r2SCAN gives GeB₂S₄ (space group Cccm, orthorhombic) an a-axis hole effective mass of 0.38 mₑ, a hole eff. mass (c direction) of 0.44 mₑ and a hole effective mass along the b axis of 4.0 mₑ. r2SCAN+U gives langasite TaFe₃Ba₃Si₂O₁₄ an in-plane (ab) hole effective mass of 5.6 mₑ and a hole eff. mass (c direction) of 5.0 mₑ. r2SCAN predicts that lithium copper hydride (Li₂CuH₃) (space group C2/c, monoclinic) has a hole mass 28° off the a-axis of 0.28 mₑ, a hole effective mass along the b axis of 2.2 mₑ and a m_h* at 4° from [101] of 2.9 mₑ. r2SCAN+U+rVV10 predicts that potassium sodium vanadium bromide (KNa₂VBr₆) (space group R3, rhombohedral) has an in-plane (ab) hole effective mass of 5.2 mₑ and a hole eff. mass (c direction) of 21 mₑ. r2SCAN predicts that PtRhSbO6 (space group P-31c) has an in-plane (ab) hole effective mass of 2.3 mₑ and a hole eff. mass (c direction) of 2.5 mₑ. r2SCAN gives barium metasilicate (BaSiO₃) (space group C2/c, monoclinic) a m_h* at 9° from [101] of 13 mₑ, a hole effective mass along the b axis of 44 mₑ and a hole mass 28° off the a-axis of 46 mₑ. r2SCAN+rVV10 predicts that C₂₀H₂₆N₄O₆ (space group P-1, triclinic) has an a-axis hole effective mass of 1.6 mₑ. r2SCAN predicts that Ba5Re3O15(NO3) (space group P63cm) has an in-plane (ab) hole effective mass of 21 mₑ and a hole eff. mass (c direction) of 9.7 mₑ. r2SCAN predicts that MgCuP₂O₇ (space group P-1, triclinic) has a m_h* (2° from c) of 3.6 mₑ and a m_h* at 5° from [1−10] of 13 mₑ. r2SCAN+rVV10 gives C13H14N4O4 (space group P-1) a m_h* at 10° from [110] of 5.6 mₑ and a m_h* at 14° from [1−10] of 8.9 mₑ. r2SCAN gives indium gallium nitride (InGa₃N₄) (space group Cm, monoclinic) a hole effective mass along the b axis of 0.49 mₑ, a hole eff. mass (c direction) of 2.0 mₑ and a m_h* (⊥ bc plane) of 2.7 mₑ. r2SCAN gives Nd2US5 (space group Pnma) a hole effective mass along the b axis of 1.2 mₑ, a hole eff. mass (c direction) of 6.9 mₑ and an a-axis hole effective mass of 26 mₑ. r2SCAN predicts that zirconium molybdenum sulfide (ZrMo₆S₈) (space group R-3, rhombohedral) has an in-plane (ab) hole effective mass of 2.1 mₑ and a hole eff. mass (c direction) of 0.38 mₑ. r2SCAN+rVV10 gives strontium yttrium silver selenide (SrYAgSe₃) (space group Pnma, orthorhombic) a hole effective mass along the b axis of 0.62 mₑ, an a-axis hole effective mass of 0.71 mₑ and a hole eff. mass (c direction) of 1.4 mₑ. r2SCAN gives barium magnesium nitride (BaMg₂N₂) (space group I4/mmm, tetragonal) an in-plane (ab) hole effective mass of 1.1 mₑ and a hole eff. mass (c direction) of 0.91 mₑ. r2SCAN+rVV10 gives K2TcBr5Cl (space group I4mm) an in-plane (ab) hole effective mass of 2.2 mₑ and a hole eff. mass (c direction) of 1.9 mₑ. r2SCAN+rVV10 gives Tl₂AtBr (space group R-3m, rhombohedral) an in-plane (ab) hole effective mass of 0.38 mₑ and a hole eff. mass (c direction) of 0.46 mₑ. r2SCAN+rVV10 predicts that Sr₄PI₅ (space group C2/m, monoclinic) has a hole effective mass along the b axis of 0.53 mₑ and a hole eff. mass (c direction) of 3.6 mₑ. r2SCAN+rVV10 predicts that potassium lead yttrium bromide (KPb₂YBr₈) (space group P2/m, monoclinic) has a valence-band hole effective mass at an angle of 11° to the reciprocal axis c* of 0.79 mₑ, a hole mass 11° off the a-axis of 2.0 mₑ and a hole effective mass along the b axis of 6.3 mₑ. r2SCAN+U predicts that yttrium chromium tungsten oxide (YCrWO₆) (space group P-31c, trigonal) has an in-plane (ab) hole effective mass of 9.9 mₑ and a hole eff. mass (c direction) of 3.6 mₑ. r2SCAN+rVV10 predicts that lithium copper plutonium chloride (Li₂CuPuCl₈) (space group P-1, triclinic) has a m_h* at 16° from [1−1−1] of 5.9 mₑ, a m_h* at 17° from [1−11] of 8.8 mₑ and a m_h* at 14° from [110] of 28 mₑ. r2SCAN gives bismuth oxysulfide (Bi₂O₂S) (space group C2/c, monoclinic) a m_h* (6° from a*) of 0.59 mₑ, a m_h* (6° from c) of 1.9 mₑ and a hole effective mass along the b axis of 3.5 mₑ. r2SCAN+rVV10 gives CdBrCl₂ (space group P-1, triclinic) an a-axis hole effective mass of 1.1 mₑ. r2SCAN+rVV10 predicts that C4H10N4O2 (space group C2/c) has a m_h* (2° from a*) of 12 mₑ and a m_h* (2° from c) of 44 mₑ.